First-principles data

Ti3W2O12 [Pbcn], Cu(i) defect by the study of a defect (r²SCAN, against HSE06's band edges) → ΔEf of the defect at midgap under optimal growth conditions for its formation -0.90 eV, formation energy of the interstitial with the Fermi level at midgap, referenced to the pure element -0.90 eV
CaPbAl4O8 [Imm2], (100) surface by HSE06, as a correction to r²SCAN+rVV10 → ionization energy (HSE06) 7.62 eV, EA (HSE06, most stable surface) 2.31 eV
AsTeSe2 [P1] by vdW-DF3-opt2 → calculated energy band gap 0.45 eV
In2SiS4 [C2/m] by r2SCAN → D_calc 4.27 g/cm3, formation energy with respect to competing phases 272 meV atom⁻¹, cohesive energy Ec 3.50 eV/atom